DFT results

Within r2SCAN+U shifted to the HSE06 gap, O$_{6}$V$_{2}$W [P4$_{2}$/mnm] is found to have an ordinary-ray index of refraction at a wavelength of 589 nm of 2.84 and a c-axis refractive index at 589 nm of 2.65.
Sr3Pd4Zn4 [Immm] was studied in r2SCAN meta-GGA, where its average QTAIM charge of Sr equals 1.39 e, its average QTAIM charge of Pd equals -1.04 e and its average QTAIM charge of Zn equals -0.01 e.
Within r2SCAN meta-GGA, Al$_{2}$La$_{8}$Pd [C2/m] is found to have a cell volume per atom of 31 Å^3/atom.
Within HSE06 hybrid DFT, C16H12N2O3 [P-1] is found to have a calculated electronic band gap of 3.2 eV.
ZrIr4Zn2Sn [P4/mmm] was studied in r2SCAN meta-GGA, where its real part of the dielectric constant at a wavelength of 633 nm equals 4.3 and its absorptive part ε$_{2}$ of the complex permittivity for 633 nm light equals 21.
CrGaO$_{6}$Ru [P4$_{2}$nm] was studied in r2SCAN+U, where its average Bader volume of Ga equals 6.8 Å^3, its average Bader volume of Cr equals 6.9 Å^3, its average Bader volume of Ru equals 9.6 Å^3 and its average Bader volume of O equals 11.1 Å^3.
Within r2SCAN shifted to the HSE06 gap, C$_{2}$K$_{2}$MgO$_{6}$ [R-3m] is found to have a threshold energy for direct absorption of 1 per micrometer of 7.61 eV, a calculated optical absorption onset relative to E$_{g}$ of 1.43 eV, a threshold energy for direct absorption of 10 per micrometer of 8.40 eV, an α$_{dir}$(589 nm) of 0.00 per μm and an ideal solar conversion efficiency of a 0.5 micron thick PV cell without phonon-assisted absorption of 0.0 %.
NaLiZn2F6 [C2/c] was studied in r2SCAN meta-GGA, where its minimum Li–F interatomic distance equals 1.84 Å, its minimum Zn–F interatomic distance equals 1.87 Å and its minimum Na–F interatomic distance equals 2.32 Å.
BaGeSiZn$_{2}$ [I4mm] was studied in r2SCAN meta-GGA, where its cell volume per atom equals 21 Å^3/atom.
FePd$_{2}$Pt [P4/mmm] was studied in r2SCAN meta-GGA, where its reflectance at 450 nm equals 64 %, its reflectance at 550 nm equals 68 %, its reflectance at 633 nm equals 70 % and its reflectance at 650 nm equals 70 %.
Ba$_{4}$CuRuZn$_{2}$ [P-6m2] was studied in r2SCAN+rVV10, where its bulk modulus K equals 20 GPa.
Within r2SCAN meta-GGA, Zr6VIr5 [Cmmm] is found to have a ρ × λ (worst axis) of 18.6 ×10⁻¹⁶ Ω m².